Simulation summary

r2SCAN+rVV10 gives Ba2O3Sn (P2_1/c) a volume of 20.3 Å3/atom. r2SCAN gives the (130) surface of Tc2MnB (Cmcm) a surface energy σ of 2.79 J/m2.